Simulation summary

* TiCrC2 in P4/mmm, on the lattice of TiNbC2: LDA total magnetic moment per atom 0.34 Bohr magnetons per atom
* Fe4Co in Fmmm, +2.25% shear strain between [100] and [010]: PBEsol total magnetic moment per atom 2.19 Bohr magnetons per atom
* PbFe2SnO6 in P4/mmm, at 1.5 GPa: PBE total magnetic moment per atom 0.69 Bohr magnetons per atom
* Y2Ni2Ga2O9 in Pbam: r2SCAN total magnetic moment per atom 0.13 Bohr magnetons per atom